Calculated properties

* LaPdSiZn$_{2}$ (Imm2, no. 44), (100) face, 8.5 Å thick layer: MGGAC work function 3.35 eV
* AlCo$_{2}$Ni (I$\bar{4}$m2, no. 119), (100) face, 5.4 Å thick layer: LDA work function 5.03 eV
* Co$_{2}$Ge$_{3}$, (010) slab, approximately 10 Å thick: PBEsol work function 4.53 eV
* NbNi$_{2}$ (Cmcm, no. 63), (110) face, 7.7 Å thick layer: LDA work function 3.64 eV
* Pt2AgB (R3m), (11-20) surface, 9.1 Å film: r2SCAN work function 4.84 eV
* CaCu$_{3}$ (R$\bar{3}$m, no. 166), (11$\bar{2}$0) face, 6.2 Å thick layer: PBEsol work function 3.98 eV
* MnNSiY, (100) slab, approximately 7 Å thick, indexed in the ordered unit cell, with Co on the outermost Mn sites: LDA work function 3.90 eV
* scheelite CeNbO$_{4}$, (001) face, 5.6 Å thick layer: PBEsol+SOC work function 3.47 eV
* AsScTe (P4/nmm, no. 129), (100) face, 9.7 Å thick layer: PBEsol work function 4.52 eV
* AlCaGePt$_{2}$ (P4/nmm, no. 129), (100) face, 8.2 Å thick layer: LDA work function 4.13 eV
* YHfP2, (11-20) film, about 8 Å thick (on the ordered crystal's own axes): HSE06 work function 3.68 eV
* Hf$_{2}$N$_{7}$Nb$_{3}$Zr$_{2}$ (C2/m, no. 12), (100) face, 9.9 Å thick layer: r2SCAN work function 3.07 eV